DFT results

ωB97X-D3(BJ) predicts that gaseous Sn(OtBu)2 (name: bis(tert-butoxo)tin) has a zero-point energy correction of 6.862 eV.
harmonic transition-state theory on RPBE//rev-vdW-DF2 predicts that the step in which adsorbed Mo(CH₂CHCHCH₂) and adsorbed O react to give adsorbed Mo(CH₂CHCCH₂) and adsorbed OH on Mo(110) (remark: a bond is so stretched that an adsorbate may be little more than its pieces) has a log₁₀(k_−1/s⁻¹), reverse step, per site with θ = 1 for each reacting adsorbate, T = 300 °C of 7.1.
HSE06 on r2SCAN geometries predicts that an O atom (bonded to 2 Ga and 1 Zn; 3.00 Å from the defect) at an O vacancy (charge 0; the missing O was bonded to 1 In, 2 Ga and 1 Zn; nearest metals Ga at 1.7 Å, Ga at 1.7 Å, Zn at 1.8 Å, In at 2.7 Å and Ga at 3.2 Å) in amorphous oxide with a metal composition of In:Ga:Zn = 1:3:6 (remark: such values missed their lab check; a learned potential made the glass) has a ¹⁷O quadrupole coupling C_Q (eQV_zz/h) of 5.14 MHz.
RPBE-D3//r2SCAN+rVV10 predicts that MoF₆ on H-terminated 4H-SiC(0001), all top-layer Si dangling bonds capped by H (coverage 1.02 per nm², intact) (remark: not checked against measurements; the gap nearly closes, so it's sensitive to the cell and method) has an adsorption energy, defined as E(adsorbate/surface) − E(surface) − E(free adsorbate) of -0.26 eV.
ωB97M-V//r2SCAN+rVV10 predicts that the reaction Ge-H* + SiMe3(NMe2) → Ge-SiMe3* + HNMe2 (ligand exchange on a hydrogen-ended surface) on Ge(111), with one H on each top Ge atom (1.25 nm² cell) (remark: not checked against measurements) has a ΔE_ads before reaction (negative if bound) of -0.47 eV, a reaction energy after desorption of the gaseous product, relative to the separated reactants of -0.05 eV, a pre-desorption reaction energy, from separated reactants to adsorbed products of -0.42 eV and a product desorption energy of 0.37 eV.
r2SCAN+rVV10//rev-vdW-DF2 gives the reaction Ti(CH3CH(CH2)CH3)(CH3)Cl2* + H* → Ti(CH3)Cl2* + CH3CH(CH3)CH3* on Al-terminated γ-TiAl(110) (remark: the same calculation in rev-vdW-DF2 missed its lab check; a much lower path may exist; the slab's lower magnetic state isn't used) an E_act vs. separately adsorbed reactants of 1.44 eV.
unimolecular rate theory on CCSD(T)//PBE0-D3(BJ) predicts that gaseous Al(N(CH3)2)F2 (10 Pa in 100 Pa of N2) (remark: the same calculation in ωB97M-V missed its lab check on main-group rates) has a log10 of the total unimolecular decomposition rate constant in s⁻¹ at 100 °C, one-step channels of -10.4, a log10 of the total unimolecular decomposition rate constant in s⁻¹ at 200 °C, one-step channels of -5.3, a log10 of the total unimolecular decomposition rate constant in s⁻¹ at 300 °C, one-step channels of -2.1, a log10 of the total unimolecular decomposition rate constant in s⁻¹ at 400 °C, one-step channels of 0.3 and a temperature giving a total first-order rate constant of 0.01 s⁻¹ for one-step unimolecular decomposition of 300 °C.
rev-vdW-DF2 gives the reaction SiF4* → SiF3* + F* on Si-terminated tetragonal MoSi2(112) (remark: this method missed its lab check; DFT didn't follow the whole path) an energy barrier for the surface reaction from the adsorbed initial state of 0.83 eV and an apparent activation energy relative to the gas-phase reactant of 0.61 eV.
transition-state theory on rev-vdW-DF2//r2SCAN+rVV10 predicts that HfCl4 adsorbed on a full inhibitor layer of hexafluoroacetylacetone (enol) (bound by Hhfac → C5HO2F6* + ½ H2; 2.5 per nm²), less one molecule per cell, on bare Ru(0001) (1.57 nm² cell, gas at 10 Pa) (remark: not checked against measurements; with estimated vibrations) has a log10(equilibrium coverage) of the molecularly adsorbed species at 250 °C, as a fraction of sites and with reactions neglected of 0.0.
HSE06 on r2SCAN+rVV10 geometries predicts that TiO₂:Zr (rutile, 3 Zr_Ti in 8 f.u.) (one quasi-random cell, stress-free, space group Cm) (remark: not checked against measurements) has a theoretical Eg of 3.79 eV.
r²SCAN gives an In atom (bonded to 5 O and 1 H; to 5 O without the defect; 2.25 Å from the defect) at an O vacancy holding one H (charge +1; as H on metal; the missing O was bonded to 4 In; nearest metals In at 1.8 Å, In at 2.6 Å, In at 2.6 Å, In at 3.6 Å and In at 3.6 Å) in In₂O₃ in the amorphous phase (remark: not checked against measurements; a learned potential made the glass; includes a lasting rearrangement of the glass; without the cell's charged background, about 0.2 eV higher per unit of positive charge; with the core hole its sign may differ) an In 1s XPS binding energy shift (initial-state approximation) referenced to the mean of all In sites in the defect-free film of 0.26 eV and an In 1s binding energy shift in the initial-state approximation, relative to the same atom without the defect of -0.02 eV.
PBEsol ΔSCF on r2SCAN+rVV10 geometries predicts that an O atom (in ClH2OSi; bonded to H and Si; donating an H bond to O) of the adsorbed product of the step O-SiHCl2* + H2O → O-SiHCl(OH)* + HCl (earlier: SiHCl3 binds at O-H and loses Cl as HCl) on amorphous SiO2 with 4.1 OH per nm² (coverage 0.69 per nm²) (remark: not checked against measurements; one small patch, and a learned potential made the glass; the surface is metastable, as it has a lower form; the product may have lower forms) has a XPS chemical shift of O 1s vs. O bonded to 2 H in H₂O(g) of -1.69 eV.